Calculated properties

crystal & space group & functional & result \\
\hline
BaMoO$_{6}$Se & P2$_{1}$/c & r²SCAN & electron mass (along b) 2.1 m_e; electron mass (at 35° from the normal to the bc plane) 3.9 m_e; electron mass (at 35° from c) 6.8 m_e \\
Rb2GeO2Se & C2/m & r2SCAN+rVV10 & distance to the next valence band 0.01 eV \\